First-principles data

At the MS1 level, tetragonal NdGa2Sb (P4/mmm) (remark: doubtful: it includes the strain energy of another functional's geometry) shows a formation energy of -0.5 eV per atom.
At the DFT-PBEsol level, CuNiAlB2 (Cmmm) (2 + 2 superlattice) shows a formation energy of 0.0 eV per atom.
At the DFT-HSE06 level, monoclinic BaSrCoGe (Pm) (superlattice period 2 + 2) (remark: doubtful: it includes the strain energy of another functional's geometry) shows a formation energy of 0.0 eV per atom.
At the DFT-r2SCAN level, MoCo2Al3 (P4/mmm) shows a formation energy of -0.4 eV per atom.
According to DFT-PBEsol, monoclinic Y2C3N6 (C2/m) has a formation energy of -0.9 eV per atom.
At the MS-B86bl level, tetragonal HfVRuNi (P4mm) (remark: doubtful: it includes the strain energy of another functional's geometry) shows a formation energy of -0.4 eV per atom.
According to AM05, orthorhombic Y2Co3RuSi2Ge2 (Pmm2) (superlattice period 1 + 1) (remark: doubtful: it includes the strain energy of another functional's geometry) has a formation energy of -0.8 eV per atom.
At the DFT-PBEsol level, orthorhombic SrLiCuO2 (Imma) (superlattice period 1 + 1) shows a formation energy of -1.8 eV per atom.
According to DFT-r2SCAN, Cr2Mn3In (P4/mmm) has a formation energy of 0.4 eV per atom.
According to SOGGA, trigonal HfSnTe4 (P3m1) (superlattice period 1 + 1) has a formation energy of -0.4 eV per atom.
According to DFT-PBEsol, cubic Co2LiGe (Fm-3m) has a formation energy of -0.3 eV per atom.
According to DFT-HSE06, triclinic ordered RuPSe0.5S0.5 (P-1) (superlattice period 4 + 4) has a formation energy of -0.7 eV per atom.
At the DFT-r2SCAN level, delafossite cuprous aluminate (R-3m) shows a formation energy of -2.3 eV per atom.
At the vdW-DF-cx level, orthorhombic VPd2 (Immm) (remark: doubtful: it includes the strain energy of another functional's geometry) shows a formation energy of -0.3 eV per atom.
According to RPA@PBEsol, orthorhombic Mn2CoNi (Cmmm) (remark: doubtful: it includes the strain energy of another functional's geometry) has a formation energy of 0.1 eV per atom.
According to optB88-vdW, hexagonal Ti5V (P-62m) (remark: doubtful: it includes the strain energy of another functional's geometry) has a formation energy of 0.1 eV per atom.
According to PET-OMat-S (machine-learned potential), trigonal Ir3PtNi2 (P3m1) has a formation energy of 0.1 eV per atom.
At the r2SCAN-L level, orthorhombic Zr6Si2BC (Amm2) (superlattice period 2 + 2) (remark: doubtful: it includes the strain energy of another functional's geometry) shows a formation energy of -0.7 eV per atom.
According to WC, tetragonal Lu2NbVCo8 (P-4m2) (superlattice period 1 + 1) (remark: doubtful: it includes the strain energy of another functional's geometry) has a formation energy of -0.1 eV per atom.
According to DFT-PBEsol, tetragonal NbMo2Al (P4/mmm) has a formation energy of -0.1 eV per atom.
According to DFT-PBEsol, monoclinic ordered Sc2ZnSe0.5S0.5 (C2/m) (superlattice period 2 + 2) has a formation energy of -1.1 eV per atom.
According to GAM, orthorhombic ordered Hf0.5Zr0.5TiIr (Imm2) (superlattice period 1 + 1) has a formation energy of -0.6 eV per atom.
At the DFT-r2SCAN level, tetragonal Co2Cu (I4/mmm) (remark: doubtful: it includes the strain energy of another functional's geometry) shows a formation energy of 0.1 eV per atom.
According to rev-vdW-DF2, monoclinic ordered Mo0.75W0.25TeSe (Pm) has a formation energy of -0.4 eV per atom.